trigonal AlPrTeO6 (P-31c, No. 163)
functional: r²SCAN
density: 5.65 g/cm³
energy above competing phases: -18 meV/atom

triclinic Sn3In4O12 (P-1, No. 2)
functional: r²SCAN
electronic permittivity by r2SCAN: 4.40

rhombohedral NbCaF6 (R-3m, No. 166)
functional: r²SCAN
remark: the magnetic order is undecided
magnetic moment: 0.12 μB per atom

triclinic Ir8FeNi7La16O48 (P-1, No. 2)
functional: r²SCAN+U
calculated band gap: 0.00 eV

hexagonal SnRuSc (P-62m, No. 189)
functional: r²SCAN
volume: 18.5 Å³ per atom

tetragonal FeMo4Ta5 (P4/mmm, No. 123), (111) surface
functional: r²SCAN
surface energy: 2.97 J/m²

Fe15Ir (Pm-3m)
functional: r²SCAN
largest atomic moment: 2.86 μB
magnetisation: 2.49 T
size of the spin polarisation at Fermi level: 63 %
lead of parallel spins over the best other order: 152 meV per magnetic atom

Y3Al (Pm-3m)
functional: r²SCAN
largest atomic moment: 0.33 μB
magnetisation: 0.15 T
size of the spin polarisation at Fermi level: 35 %
lead of parallel spins over the best other order: 5 meV per magnetic atom